Calculated properties

crystal	space group	method	remark	computed band gap [eV]	observed
SrCa₂O₃	P3̄m1, #164	r²SCAN0	-	6.09	-
Bi₃InTe₆	R3m, #160	HSE06	without spin-orbit coupling	0.49	-
Bi₂GeO₅	Pnma, #62	HSE06	-	3.12	Bi2GeO5 (orthorhombic, Cmc21): optical gap = 3.35 eV (powder, nanostructure, from absorption edge near 370 nm, nanosheet microflowers, UV-vis diffuse reflectance)
Er₄Si₃	I4̄3d, #220	HSE06	4f levels left out	0.00	-